Within GGA-PBEsol, ReNbB2 (space group Amm2) is found to have a DOS within ~0.2 eV of E_F of 0.437 states/eV per atom, a ⟨v_F⟩ of 5.792 10⁵ m/s, a shear modulus (VRH average) of 176.9 GPa, a polycrystalline Young's modulus (Hill) of 449.2 GPa, a Poisson's ratio (Voigt–Reuss–Hill average) of 0.270 and an aggregate compressional wave velocity V_P of 6.852 km s⁻¹.